Computed values

MACE-MPA-0 (machine-learned potential) gives rhombohedral ScGaO3 (R3m) (remark: doubtful: the cell is unstable against strain in DFT) a stiffness matrix element C11 of 221.6 GPa, a stiffness matrix element C12 of 218.9 GPa, a stiffness matrix element C13 of 64.21 GPa, a stiffness matrix element C33 of 238.8 GPa and a stiffness matrix element C44 of 45.62 GPa.
MACE-MPA-0 (machine-learned potential) predicts that tetragonal As2O2Se (I4/mmm) has a stiffness matrix element C11 of 148.5 GPa, a stiffness matrix element C12 of 127.0 GPa, a stiffness matrix element C13 of 39.93 GPa, a stiffness matrix element C33 of 116.4 GPa and a stiffness matrix element C44 of -2.49 GPa.
PET-MAD-S 1.6 (machine-learned potential) gives Rb2Cd2PAs (P3m1) (on the lattice of Rb2Ge2PAs) a stiffness matrix element C11 of 8.33 GPa, a stiffness matrix element C12 of 23.79 GPa, a stiffness matrix element C13 of 50.78 GPa, a stiffness matrix element C33 of 39.16 GPa and a stiffness matrix element C44 of 3.10 GPa.
DFT-PBEsol gives V6NO (R-3) (remark: doubtful: the cell is unstable against strain in DFT) a stiffness matrix element C11 of 252.0 GPa, a stiffness matrix element C12 of 268.2 GPa, a stiffness matrix element C13 of 166.2 GPa, a stiffness matrix element C33 of 386.3 GPa and a stiffness matrix element C44 of -30.92 GPa.
SevenNet-l3i5+D3(BJ) (machine-learned potential) predicts that rhombohedral La2CF2 (R-3m) has a stiffness matrix element C11 of 150.5 GPa, a stiffness matrix element C12 of 58.83 GPa, a stiffness matrix element C13 of 19.89 GPa, a stiffness matrix element C33 of 66.29 GPa and a stiffness matrix element C44 of -2.07 GPa.
PET-OMAD-S (machine-learned potential) gives Hg4Ag3 (I4/mmm) a stiffness matrix element C11 of 92.35 GPa, a stiffness matrix element C12 of 74.18 GPa, a stiffness matrix element C13 of 70.71 GPa, a stiffness matrix element C33 of 90.61 GPa and a stiffness matrix element C44 of -40.40 GPa.
MACE-MPA-0 (machine-learned potential) predicts that tetragonal Ga5MnFe4 (P4/mmm) has a stiffness matrix element C11 of 99.48 GPa, a stiffness matrix element C12 of 112.0 GPa, a stiffness matrix element C13 of 106.6 GPa, a stiffness matrix element C33 of 157.3 GPa and a stiffness matrix element C44 of 83.38 GPa.
SevenNet-0 (machine-learned potential) gives rhombohedral OsSrF6 (R-3m) (remark: doubtful: the cell is unstable against strain in DFT) a stiffness matrix element C11 of 34.45 GPa, a stiffness matrix element C12 of 101.0 GPa, a stiffness matrix element C13 of 42.30 GPa, a stiffness matrix element C33 of 86.68 GPa and a stiffness matrix element C44 of -2.28 GPa.